{"formula": "AuMo2Ti3", "sg": "P4/mmm", "xc": "r2SCAN", "ε_1 at 633 nm": 0.81, "ε_2 at 633 nm": 23}
{"formula": "Al2In2IrCa", "sg": "Pmma", "xc": "r2SCAN", "ε_1 at 633 nm": 14, "ε_2 at 633 nm": 27}
{"formula": "NbNi2Ir", "sg": "P4/mmm", "xc": "r2SCAN", "ε_1 at 633 nm": 7.8, "ε_2 at 633 nm": 55}
{"formula": "CrMnNiGa", "sg": "F-43m", "xc": "r2SCAN", "ε_1 at 633 nm": 3.8, "ε_2 at 633 nm": 17}